Simulation summary

ScRhPtZn (space group F-43m), (110) surface, 8.8 Å film by r2SCAN => surface energy per unit area 1.6 J/m²
BaPdO3(10-10) (space group P6_3mc), film thickness 9.8 Å by HSE06 => surface energy per unit area 0.5 J/m²
Ga3AlP3Sb(11-20) (space group R3m), film thickness 4.0 Å by r2SCAN => surface energy per unit area 0.6 J/m²
Ta5Cr (space group C2/m), (110) surface, 9.1 Å film by MACE-MPA-0 (machine-learned potential) => surface energy per unit area 2.7 J/m²
Ag2Cu7(110) (space group I4/mmm), film thickness 5.8 Å by MEAM (force field) => surface energy per unit area 1.2 J/m²
ScSbO4 (space group P21/c), (001) surface, 5.3 Å film by HSE06 => surface energy per unit area 1.4 J/m²
Pt2Cu(0001) (space group P6_3/mmc), film thickness 19.7 Å by HSE06 (remark: doubtful: it includes the strain energy of another functional's geometry) => surface energy per unit area 1.0 J/m²
PuRh3 (space group Pm-3m), (111) surface, 6.8 Å film by HSE06 (remark: doubtful: it includes the strain energy of another functional's geometry) => surface energy per unit area 1.3 J/m²
La2FePdO6(11-20) (space group R-3), film thickness 8.5 Å by PBEsol (remark: not the ground state) => surface energy per unit area 0.7 J/m²
InGa2AsSb2(010) (space group Cm), film thickness 4.3 Å by LDA (remark: doubtful: it includes the strain energy of another functional's geometry) => surface energy per unit area 0.5 J/m²
RhPd4(10-11) (space group R-3m), film thickness 9.4 Å by PET-OMat-S (machine-learned potential) => surface energy per unit area 1.6 J/m²
SrLa2(10-10) (space group P-3m1), film thickness 6.6 Å by r2SCAN => surface energy per unit area 0.7 J/m²
HfS(110) (space group I4_1md), film thickness 17.9 Å by PET-OMat-S (machine-learned potential) => surface energy per unit area 1.4 J/m²
WMo2Ru3 (space group P-6m2), (11-20) surface, 8.2 Å film by r2SCAN => surface energy per unit area 2.8 J/m²
InGa4AsSb4 (space group Imm2), (100) surface, 6.5 Å film by PBEsol => surface energy per unit area 0.6 J/m²
EuMoO4 (space group I41/a), (001) surface, 8.6 Å film by PET-OMat-S (machine-learned potential) => surface energy per unit area 0.3 J/m²
KScO2(11-20) (space group P6_3/mmc), film thickness 6.4 Å by MACE-MPA-0 (machine-learned potential) => surface energy per unit area 0.8 J/m²
K2HgTe2(010) (space group C2/m), film thickness 14.1 Å by HSE06 => surface energy per unit area 0.1 J/m²
Cu2SiTe3 (space group Imm2), (100) surface, 8.4 Å film by PBEsol => surface energy per unit area 0.3 J/m²
SrSc4Zn5(110) (space group P4/mmm), film thickness 7.2 Å by PBEsol => surface energy per unit area 1.2 J/m²
W7Ni6(10-11) (space group R-3m), film thickness 4.1 Å by MEAM (force field) => surface energy per unit area 3.2 J/m²
UCuPO(100) (space group P4/nmm), film thickness 3.7 Å by MACE-MPA-0 (machine-learned potential) => surface energy per unit area 1.0 J/m²
BaPtZn(11-20) (space group P6_3/mmc), film thickness 4.4 Å by optPBE-vdW (remark: doubtful: it includes the strain energy of another functional's geometry) => surface energy per unit area 0.7 J/m²
VRu3(0001) (space group P6_3/mmc), film thickness 6.3 Å by r2SCAN => surface energy per unit area 2.5 J/m²